DFT results

* Cr1 Pt1 (Pmma, #51), -3% biaxial strain in the (001) plane: LDA magnetization M 0.00 μ_B/atom
* Cd1 Cr1 I6 Tl1 (P312, #149): PBEsol magnetization M 0.33 μ_B/atom
* ZrAl3-type MnPd3, -1% biaxial strain in the (100) plane: r2SCAN magnetization M 1.26 μ_B/atom
* Rh8Fe (I4/mmm): PBEsol magnetization M 0.18 μ_B/atom
* C2 Ge1 Mn6 Si1 (I-42m, #121): BEEF-vdW magnetization M 1.20 μ_B/atom
* Zr2Fe2GeSb (I-42d), spins ferromagnetic: v2-sregTM magnetization M 0.50 μ_B/atom
* Br12 Os1 S2 (C2/m, #12), at 0.5 GPa: HSE06 magnetization M 0.13 μ_B/atom
* Co1 Ni5 O8 (F-43m, #216), +2% biaxial strain in the (111) plane, other dimensions held: PBEsol (remark: doubtful) magnetization M 0.01 μ_B/atom
* Mg3 Mn3 Se2 Te4 (P3m1, #156): LDA magnetization M 1.24 μ_B/atom
* C14H20CuF12N2O2 (P2/c, #13): HSE06+D3(BJ) magnetization M 0.02 μ_B/atom
* Ba6 Ni5 O15 (R32, #155): SCAN+rVV10 magnetization M 0.08 μ_B/atom
* F6 Mo1 Tl1 (Fm-3m, #225): WC magnetization M 0.12 μ_B/atom
* TaMnPd6 (P4/mmm), at 15 GPa: r2SCAN-L magnetization M 0.56 μ_B/atom
* Au5 Fe1 Pd1 Pt1 (Pmm2, #25): optB88-vdW (remark: not the ground state) magnetization M 0.42 μ_B/atom
* Al4 Pt2 V1 (R-3m, #166), +1% uniaxial strain along [1-100]: PBEsol (remark: not the ground state) magnetization M 0.00 μ_B/atom
* Br1 I2 Ti1 (Ama2, #40), +2% uniaxial strain along [010]: M06-SX magnetization M 0.25 μ_B/atom
* Al5 Mn1 Ni2 (I4/mmm, #139): PBEsol+SOC magnetization M 0.29 μ_B/atom
* Co2 Cu3 Ni1 (P3m1, #156): PBEsol magnetization M 0.60 μ_B/atom
* Cu1 O8 P2 Zn2 (P-1, #2), -3.6% biaxial strain in the (100) plane: r2SCAN magnetization M 0.08 μ_B/atom
* Mn1 O4 Rb3 (I-42m, #121), on the lattice of K3MnO4: TM magnetization M 0.25 μ_B/atom
* iron tribromide (R-3, #148), at 0.5 GPa: LAK magnetization M 0.00 μ_B/atom
* Cr5 Ni3 Pd1 Pt1 (Amm2, #38): PBEsol (remark: doubtful) magnetization M 0.21 μ_B/atom
* ZrIrCo4 (F-43m): OFR2 magnetization M 1.03 μ_B/atom
* K2NiPbO4 (P2/m), spins ferromagnetic: PBEsol magnetization M 0.25 μ_B/atom